DFT results

crystal & symmetry & system & theory & remark & electron work function [eV] \\
\hline
IrBaGe(001) & #198 & d$_{slab}$ = 6.7 Å & r2SCAN & - & 2.72 \\
CoScBN(100) & #129 & d$_{slab}$ = 4.9 Å & HSE06 & - & 3.87 \\
Sc$_{2}$SiSe(11-20) & #166 & d$_{slab}$ = 5.7 Å & BEEF-vdW & - & 4.19 \\
PdCaGe(010) & #14 & d$_{slab}$ = 11.4 Å & SOGGA & - & 3.48 \\
InGaBi2 & - & (110) film, about 13 Å thick (on the ordered crystal's own axes), with As for the outermost Bi & HSE06 & - & 4.22 \\
CuPt(110) & #26 & d$_{slab}$ = 7.9 Å & r2SCAN & - & 5.00 \\
Cr$_{5}$V$_{3}$(110) & #123 & d$_{slab}$ = 10.1 Å & r2SCAN & - & 4.83 \\
Ga$_{3}$FeMg$_{2}$(10-10) & #194 & d$_{slab}$ = 9.0 Å & LDA & - & 3.69 \\
ZrPdAs$_{2}$(100) & #129 & d$_{slab}$ = 3.9 Å & r2SCAN & - & 4.41 \\
Al$_{2}$Ir$_{2}$La(100) & #129 & d$_{slab}$ = 6.4 Å & optB88-vdW & - & 4.21 \\
BiAgCsCl$_{6}$(100) & #5 & d$_{slab}$ = 3.6 Å & HSE06 & doubtful: the cells may differ in a second way, such as a distortion that only some of them made, so their differences needn't come from the stated change & 6.35 \\
LaYAu4 & - & (101) film, about 10 Å thick & r2SCAN & - & 4.30 \\
AlCu$_{8}$ & - & (100)-cut slab, approximately 8 Å thick, {110} in cubic notation, with cobalt replacing the outermost copper & HSE06 & doubtful & 4.07 \\
Hf3N2 & R-3c & (10-11) surface, 9.1 Å film & PBEsol & - & 3.12 \\
Ru$_{4}$GeSi$_{3}$(110) & #123 & d$_{slab}$ = 6.2 Å & r2SCAN & - & 4.86 \\
Co$_{2}$TiSi & - & (110)-cut slab, thickness ~8 Å, Ni replacing the outermost Co atoms & PBEsol & - & 4.35 \\